Computed values

We ran r²SCAN (VASP, hop ceiling: 10) on O/Rh(111) after exposure to 30 L of O2 at 300 K and found that its ΔE_ads for the last O atoms to adsorb is -1.96 eV and its average O adsorption energy is -2.03 eV.
We ran PET-MAD (a learned potential) on surface oxygen on a monolayer Pt film on Ir(111) after 2 × 10⁻⁶ Torr·s of O2 at 450 K and found that its ΔE_ads for the last O atoms to adsorb is -1.02 eV and its average O adsorption energy is -1.47 eV.
We ran BEEF-vdW (VASP) on O/Ru(0001) after exposure to 1 L of O2 at 300 K and found that its ΔE_ads for the last O atoms to adsorb is -2.68 eV and its average O adsorption energy is -2.65 eV.
We ran BEEF-vdW (VASP) on surface oxygen on a monolayer Pt film on Ru(0001) after 300 × 10⁻⁶ Torr·s of O2 at 600 K and found that its ΔE_ads for the last O atoms to adsorb is -0.305 eV and its average O adsorption energy is -0.247 eV.
We ran BEEF-vdW (VASP) on oxygen on Mo(110), after 30 L of O2 at 300 K and found that its ΔE_ads for the last O atoms to adsorb is -3.06 eV and its average O adsorption energy is -3.62 eV.